{"formula": "zinc-blende GaAs", "sg": "F-43m", "case": "Ni on Ga's site, in its lowest form at each charge", "observed": "GaAs (F-43m): defect level above the valence band = 0.22 eV (for Ni, acceptor (-/0), substitutional on cation site)", "xc": "DD-r2SCAN", "charge-state transition level (0/−) referenced to the VBM [eV]": 0.29, "pressure coefficient of the (0/-1) transition level relative to the valence band maximum [meV/GPa]": 10, "pressure coefficient of the depth of the (0/-1) charge transition level below the conduction band edge [meV/GPa]": 103}
{"formula": "amorphous oxide with a metal composition of In:Ga:Zn = 3:1:2", "case": "O atom (neighbours Zn at 1.92 Å (which has 4 O), Ga at 2.06 Å (5 O), In at 2.11 Å (6 O), In at 2.12 Å (6 O)), melt-quench model no. 7, without defects, 1 eV smearing, energy calibration from the experimental ZnO peak position", "xc": "r2SCAN with a full core hole", "remark": "such values missed their lab check; a learned potential made the glass", "onset energy of the oxygen K-edge NEXAFS spectrum at the 0.25 Mb level [eV]": 532.15, "centre of gravity of the oxygen K-edge X-ray absorption spectrum over 528–548 eV [eV]": 538.94, "1st peak energy in O K-XANES (of 3 peaks) [eV]": 533.7, "position of the 2nd of 3 oxygen K-edge absorption peaks [eV]": 538.8, "photon energy at the 3rd of 3 O K-edge absorption maxima [eV]": 546.1}
{"formula": "bromellite (beryllium oxide)", "case": "W_{Be}", "xc": "r²SCAN", "minimum W–O interatomic distance in charge state +4 [Å]": 1.79, "displacement of W from the lattice site in charge state +4 [Å]": 0.25, "minimum W–O interatomic distance in charge state +3 [Å]": 1.79, "displacement of W from the lattice site in charge state +3 [Å]": 0.30, "minimum W–O interatomic distance in charge state +2 [Å]": 1.88, "displacement of W from the lattice site in charge state +2 [Å]": 0.26}
{"formula": "an O vacancy with added 2 F near the interface of amorphous HfO2 on amorphous SiO2", "case": "2.7 Å into the amorphous HfO2 from interface 1", "xc": "HISS", "remark": "one site in one model; includes a wider rearrangement of the stack; a lower structure may be missing; not checked against measurements", "ΔE_pass relative to F₂ molecules, EF at mid-gap of a-HfO₂ (negative = exothermic) [eV]": -7.76, "passivation energy from 2 HF with H₂ as by-product, negative when exothermic, Fermi level mid-gap in amorphous HfO₂ [eV]": -1.68}
{"formula": "Au (gold)", "sg": "Fm-3m", "case": "vacancy-trapped chlorine, equilibrium vacancies, 1 bar Cl₂, compound formation excluded", "xc": "RPBE on rescaled r2SCAN geometries", "remark": "not checked against measurements", "log10 of the chlorine solubility (atoms per host atom) at 100 °C": -21.9, "log10 of the chlorine solubility (atoms per host atom) at 400 °C": -13.8, "log10 of the chlorine solubility (atoms per host atom) at 800 °C": -10.0}
{"formula": "O on N's site with added H near the interface of Si3N4 on the polar faces of GaN", "case": "Ga-face GaN(0001)/Si₃N₄, interface no. 1, 3.9 Å on the GaN side", "xc": "r²SCAN", "remark": "one site in one model; not checked against measurements", "passivation energy ΔE_pass w.r.t. molecular H₂ at EF − E_VBM = Eg/2 in GaN (< 0 if exothermic) [eV]": 1.22}
{"formula": "oxygen vacancy in 4:1:1 amorphous In-Sn-Zn oxide (In:Sn:Zn cation ratio)", "xc": "DD-PBE0", "remark": "a learned potential made the glass; not checked against measurements; some of its traps are shallow in r2SCAN, and may ionise in a larger cell; leaves out sites that trap nothing; at some sites another trap is over 1 eV lower", "σ of ε(+2/0) over sites [eV]": 0.43, "site-to-site variation (standard deviation) of the +2/0 level, after any energetically favorable hop at each charge [eV]": 0.38, "site-to-site standard deviation of the ε(+2/0) charge-transition level, both charge states at the same site [eV]": 0.32}
{"formula": "ordered Hf₀.₅Zr₀.₅O₂", "sg": "Pc", "case": "(Si_{Hf} + Ta_{Hf}) complex, chemically ordered alloy, most stable configuration at every charge state", "xc": "HSE06", "remark": "its two charges lie on unlike sites or axes; not checked against measurements", "(+1/-1) charge transition level above the VBM at -1.5% hydrostatic volume change [eV]": 4.869, "(+1/-1) charge transition level above the VBM at +1.5% hydrostatic volume change [eV]": 4.784, "defect level E(+1/-1) − Ev, (001) biaxial strain of +2% [eV]": 4.781, "defect level E(+1/-1) − Ev, uniaxially stressed along [100] to -1% strain [eV]": 4.801, "defect level E(+1/-1) − Ev, uniaxially stressed along [100] to +1% strain [eV]": 4.841}
{"formula": "zinc-blende indium phosphide", "sg": "F-43m", "case": "(P_{In} + P_{In}) complex, charge -2, atom: P with 3 In at 2.52 to 2.53 Å, 2.2 Å from the defect", "xc": "r2SCAN ΔSCF", "remark": "such values missed their lab check, which had only other elements; one k-point can split like atoms by about 0.3 eV", "P 2p core-level shift (CLS) referenced to the ideal bulk crystal [eV]": -0.98, "initial-state contribution to the P 2p core-level shift relative to the perfect crystal [eV]": -0.95, "screening contribution to the P 2p binding-energy shift with respect to the pristine crystal [eV]": -0.03}
{"formula": "amorphous ternary oxide containing gallium and zinc in a mole ratio of 5 to 1", "case": "Zn atom (neighbours O at 1.92, 1.92 and 1.96 Å; H at 1.62 Å; nearest metal Ga at 2.85 Å; 1.62 Å from the defect) at interstitial H (charge -1; as H on metal; nearest metals Zn at 1.6 Å, Ga at 1.8 Å, Ga at 2.7 Å, Ga at 2.8 Å and Ga at 2.8 Å)", "xc": "r²SCAN", "remark": "not checked against measurements; a learned potential made the glass; usually not the lowest form at this charge; without the cell's charged background, about 0.2 eV higher per unit of positive charge; with the core hole its sign may differ", "initial-state chemical shift of the Zn 1s binding energy from its mean in the defect-free film [eV]": 0.52, "change in the atom's initial-state Zn 1s binding energy on introducing the defect [eV]": 0.14}
{"formula": "amorphous Si₃N₄ bearing fluorine and NH in a rearranged geometry", "case": "one impact of a neutral 15 eV Ar atom, perpendicular incidence, target point 0.1 Å from the highest Si, line 0.69 Å from F lying 0.6 Å above the top and 0.10 Å from Si lying 0.8 Å below the top, substrate at 0 K, snapshot at the projectile's force maximum", "xc": "r2SCAN molecular dynamics", "remark": "one trajectory, not a mean; a learned potential made the glass", "force acting on the projectile [eV/Å]": 16.9, "distance from the impinging particle to its closest fluorine neighbor [Å]": 1.74, "projectile depth d below the host's uppermost atom (d < 0 above it) [Å]": -1.98, "kinetic energy of the projectile [eV]": 7.86}
{"formula": "In₂O₃ with an amorphous structure", "case": "In atom (with a share of the trapped electrons; neighbours O at 2.09, 2.13, 2.27 and 2.29 Å; nearest metal In at 2.82 Å; 2.5 Å from the defect) at interstitial H (charge -1; as a hydroxyl; nearest metals In at 2.5 Å, In at 2.6 Å, In at 2.8 Å, In at 2.9 Å and In at 3.3 Å)", "xc": "r2SCAN ΔSCF", "remark": "not checked against measurements; a learned potential made the glass; it may ionize in a larger cell; metals trap two of the electrons, and in HSE06 such forms are almost never as stable as charge +1; without the cell's charged background, about 0.2 eV higher per unit of positive charge", "In 3d core-level binding energy shift relative to the In average in the defect-free film [eV]": -0.21}
{"formula": "Zn4SeS3", "sg": "P-43m", "case": "interstitial Mo, an ordered alloy", "xc": "r²SCAN", "minimum Mo–S interatomic distance in charge state +3 [Å]": 2.61, "minimum Mo–S interatomic distance in charge state +2 [Å]": 2.65, "minimum Mo–Zn interatomic distance in charge state +1 [Å]": 2.61, "minimum Mo–Zn interatomic distance in charge state 0 [Å]": 2.56, "minimum Mo–S interatomic distance in charge state -1 [Å]": 2.45}
{"formula": "clean m-HfO₂(-111)", "case": "N atom (bonded to H, N and C) of intact adsorbed benzotriazole, adsorbed at an areal density of 0.76/nm²", "xc": "r2SCAN on r2SCAN+rVV10 geometries", "remark": "at best metastable, as a reacted form is lower", "N Bader charge (ground state) [e]": -0.81, "atoms-in-molecules (AIM) charge on N with the core vacancy present and its charge counted [e]": -0.95, "ΔN_Bader of the adsorbate (core-hole state minus ground state, overestimates charge transfer)": 0.17}
{"formula": "cleavage of the Si–N bond of Si(NH₂)₂-NH in cyclic Si(NH₂)₂NH(SiH₂NH)₃, a cluster model for silicon nitride, by aqueous OH⁻", "case": "3 additional explicit water molecules, 1 M etchant, associative mechanism", "xc": "r2SCAN-D4/SMD//B3LYP-D4", "remark": "this method missed its lab check; the change with temperature is unreliable; ωB97M-V's Si-N barriers are far below those from measured etch rates", "per-bond log10 TST rate (rate in s⁻¹) for 1 M etchant at T = 80 °C": 1.8}
{"formula": "c-silicon", "case": "Reᵢ, charge 0, spin 1/2, about D2 symmetry, nucleus: Si with 4 Si at 2.35 to 2.36 Å, 4.5 Å from the atom with the most spin, mean of 4 alike, the lower in axial coupling's size of 2 such", "xc": "PBEsol on HSE06 geometries", "remark": "not a gapped ground state in this method; the isotropic part lacks core polarization", "Fermi-contact hyperfine coupling a for silicon-29 [MHz]": -8.86, "A_dip(²⁹Si) (A∥ = A_iso + 2A_dip) [MHz]": -0.29}
{"formula": "gaseous Sc(MeCp)3", "case": "name: tris(methylcyclopentadienyl)scandium", "xc": "binary-encounter-Bethe (BEB) theory on G0W0 levels//ωB97X-D3(BJ)", "remark": "not checked against measurements", "50 eV total electron ionisation (EI) cross-section [Å²]": 48.6, "70 eV total electron ionisation (EI) cross-section [Å²]": 50.7, "100 eV total electron ionisation (EI) cross-section [Å²]": 48.7, "200 eV total electron ionisation (EI) cross-section [Å²]": 38.1, "500 eV total electron ionisation (EI) cross-section [Å²]": 22.1, "1000 eV total electron ionisation (EI) cross-section [Å²]": 13.3}
{"formula": "transition state of the gas-phase protolysis MoO2F2 + HN(CH3)2 → MoO2(N(CH3)2)F + HF", "case": "singlet pathway", "xc": "ωB97X-D3(BJ)", "d(Mo–F) of the breaking bond [Å]": 2.46, "Mayer bond order of the scissile molybdenum–fluorine bond": 0.27, "d(H–N) of the breaking bond [Å]": 1.46, "Mayer bond order of the scissile hydrogen–nitrogen bond": 0.23, "incipient Mo–N bond distance [Å]": 2.02, "BO_Mayer(Mo–N) of the forming bond": 0.81}
{"formula": "P42/nmc-phase Hf₀.₅Zr₀.₅O₂ with 6.25% La and 6.25% Gd cation substitution, compensated by vacancies on 3.12% of the O sites", "case": "zero external stress, random alloy modelled by one Hf₁₄Zr₁₄La₂Gd₂O₆₂ SQS", "xc": "LDA", "remark": "not checked against measurements", "smallest of the three pseudocubic lattice parameters [Å]": 5.081, "intermediate pseudocubic lattice parameter [Å]": 5.082, "longest edge of the pseudocubic cell [Å]": 5.114}
{"formula": "the reaction MoOF4* → MoF4* + O* on Mo(110) precovered with 10.7 F per nm²", "case": "1.12 nm² cell", "xc": "harmonic transition-state theory on rev-vdW-DF2", "remark": "this method missed its lab check on clean surfaces' barriers; the layer rearranges into a higher form than its reference, and a lower one may exist; an adsorbed state may be short-lived; the layer has a lower arrangement that the search missed; the barrier may be far too high, as the top wasn't joined to the reactant; no saddle, as the path falls straight to the products; may be too fast, as any rise to the separated fragments isn't counted", "log₁₀ of the forward rate constant kf (s⁻¹) at 200 °C": 8.5, "log₁₀ of the forward rate constant kf (s⁻¹) at 300 °C": 9.3, "log₁₀ of the forward rate constant kf (s⁻¹) at 400 °C": 9.8}
{"formula": "V_O–NH complex near the o-Hf₀.₅Zr₀.₅O₂(100)/a-SiO₂ interface", "case": "orthorhombic Hf₀.₅Zr₀.₅O₂ side, distance to interface 1 = 0.3 Å", "xc": "HISS", "remark": "one site in one model; the passivant doesn't stay bonded at the defect; the defect moves or rebonds away from this site; includes a wider rearrangement of the stack; its depth differs with its charge; the same calculation in HSE06 missed its lab check", "trap energy above the o-Hf₀.₅Zr₀.₅O₂ valence band maximum, +5/+4 transition [eV]": 1.85, "trap energy above the o-Hf₀.₅Zr₀.₅O₂ valence band maximum, +4/0 transition [eV]": 2.43}
{"formula": "AsGaIn≡As• near Al₂O₃ on As-terminated In₀.₅Ga₀.₅As(001)", "case": "1.4 Å into the In0.5Ga0.5As from interface 2, the lower As-terminated (001) face of In0.5Ga0.5As against Al2O3, total charge 0, reaction: among the atoms of As-H + HF, a step that breaks As-H, As-H and Al-F and forms As-F and H-H", "xc": "r²SCAN", "remark": "one path at one site in one model; the end is hardly a minimum; not checked against measurements", "energy difference between final and initial states, E_f − Ei [eV]": 2.16}
{"formula": "reaction Co(acac)3* → Co(CH3C(O)CHC(CH2)O)(acac)2* + H* on Co/Si-terminated CoSi(100) precovered with 20.5 Co per nm²", "case": "1.56 nm² cell, acac: acetylacetonate", "xc": "harmonic transition-state theory on optB88-vdW//rev-vdW-DF2", "remark": "the same calculation in rev-vdW-DF2 missed its lab check on clean surfaces' barriers; may be too fast, as any rise to the separated fragments isn't counted", "log₁₀ of the forward rate constant kf (s⁻¹) at 200 °C": 12.4, "log₁₀ of the forward rate constant kf (s⁻¹) at 300 °C": 12.6, "log₁₀ of the forward rate constant kf (s⁻¹) at 400 °C": 12.6, "base-10 logarithm of the reactive sticking coefficient at 300 °C": 0.0}
{"formula": "H_i in a-In-Ga-Zn-O (In:Ga:Zn = 2:2:1)", "case": "168-atom supercell, sample 6", "xc": "r2SCAN + transition-state theory", "remark": "a learned potential made the glass; the activation energy is too high, to judge by measurements; corrected for the glass's own relaxation", "log D (base 10, D in cm²/s) for the +1 charge state at 100 °C": -16.5, "log D (base 10, D in cm²/s) for the +1 charge state at 200 °C": -13.5, "log D (base 10, D in cm²/s) for the +1 charge state at 300 °C": -11.5, "log D (base 10, D in cm²/s) for the +1 charge state at 400 °C": -10.1}
{"formula": "monoclinic zirconium dioxide", "case": "(C_{O} + Nb_{Zr}) complex, charge 0, spin 1/2, on the O site with 4 Zr at a mean 2.21 Å, about C1 symmetry, nucleus: Zr with 6 O at 2.04 to 2.29 Å and 1 C at 2.38 Å, 2.38 Å from the atom with the most spin", "xc": "r2SCAN on HSE06 geometries", "remark": "hardly checked against measurements for such a metal; this charge is never the stable one; the isotropic part lacks core polarization; in a test radical the isotropic part was over 25% off the all-electron value", "anisotropic component (A∥ − A_iso)/2 of the ⁹¹Zr hyperfine tensor [MHz]": -13.0}
{"formula": "Ru(0001), with a quarter layer of O in hcp hollows (2×2)", "case": "C atom (bonded to 3 H and C) of intact adsorbed Si(nPr)(OMe)3, coverage 0.57 per nm²", "xc": "PBEsol ΔSCF on r2SCAN+rVV10 geometries", "remark": "its lab check passed, but had no case like this", "binding energy of the C 1s photoemission line (zero at the Fermi level, calibrated using one measured line) [eV]": 284.43}
{"formula": "cerium-doped Hf₀.₅Zr₀.₅O₂ in the polar Pca2_1 phase, Ce on 6.25% of cation sites", "case": "(001) film with εxx = εyy = +3% in the film plane, one Hf₁₅Zr₁₅Ce₂O₆₄ SQS supercell, homogeneous reversal via space group Pbcm, O atoms traversing the cation planes", "xc": "r2SCAN+rVV10", "V‡ per cation site [Å^3]": 34.06, "theoretical electronic band gap (at the transition state) [eV]": 1.77}
{"formula": "Ge(111) terminated with one H per outermost Ge atom", "case": "etch step (*Ge)3Ge(OCH3) + HCl(g) → (*Ge)2GeCl(OCH3) + *GeH (HCl breaking the Ge-Ge back bond), 1.25 nm² supercell", "xc": "transition-state theory on ωB97M-V//r2SCAN+rVV10", "remark": "r2SCAN+rVV10 missed its lab check on barriers", "log10 of the reaction rate per free site (s⁻¹) from the gas at 1 Torr and 25 °C": -26.4, "log10 of the reaction rate per free site (s⁻¹) from the gas at 1 Torr and 250 °C": -13.8, "log10 of the reaction rate per free site (s⁻¹) from the gas at 1 Torr and 600 °C": -6.9, "log10 of the first-order rate constant in s⁻¹ for reaction of the adsorbed reactant at 25 °C": -22.8, "log10 of the first-order rate constant in s⁻¹ for reaction of the adsorbed reactant at 250 °C": -7.6, "log10 of the first-order rate constant in s⁻¹ for reaction of the adsorbed reactant at 600 °C": 0.5}
{"formula": "bare Al(111)", "case": "band of the antisymmetric C-H stretch of CH3 bonded to Si (the lower in wavenumber of 2 such; 4 modes per cell) at the reacting site after the step SiMe3(NMe2) → SiMe3* + NMe2*, 1.1 nm² cell", "xc": "r2SCAN+rVV10", "remark": "such values missed their lab check in r2SCAN+rVV10; the product may have lower forms", "intensity-weighted average harmonic wavenumber [cm^-1]": 3071, "band position with Morse anharmonic correction [cm^-1]": 2943, "harmonic wavenumber with deuterium substituted for hydrogen [cm^-1]": 2271}
{"formula": "zinc-blende SiGe", "sg": "F-43m", "case": "Sn on Ge's site next to a vacancy of Si, an ordered alloy, charge 0, spin 1, about C3v symmetry, nucleus: Si with 4 Ge at 2.40 Å, 5.99 Å from the atom with the most spin, mean of 6 alike", "xc": "DD-PBE0 on HSE06 geometries", "remark": "the ground state is unsure; probably depends on the cell's size; the isotropic part lacks core polarization", "Fermi-contact hyperfine coupling a for silicon-29 [MHz]": -1.13, "A_dip(²⁹Si) (A∥ = A_iso + 2A_dip) [MHz]": -0.86}
{"formula": "a free-standing (010) film of 6 cation layers cut from polar orthorhombic (Pca21) ZrO2", "case": "polar axis c, 2×1 cell, bare, doped with 1 Ge for Zr per 54 Å² cell, dopants in the second cation layer", "xc": "r2SCAN+rVV10", "remark": "not checked against measurements", "mean effective coordination number (ECoN) of Ge": 5.9, "mean Ge bond distance [Å]": 1.910, "avg. Ge partial charge (Bader) [e]": 2.52, "mean change in the vectors of bonds distant from the dopant sites [Å]": 0.02}
{"formula": "the aqueous equilibrium [As(H3SiO4)(OH)2] + H4SiO4 ⇌ [As(H3SiO4)2(OH)] + H2O", "case": "ligand, in any protonation state: silicate", "xc": "PBE0-D3(BJ)/SMD//B3LYP-D4 with 12 explicit outer waters", "remark": "not checked against measurements, and ωB97M-V/SMD's mean absolute error on binding constants is 2.5 log units", "base-10 logarithm of the equilibrium constant at 25 °C": -2.7}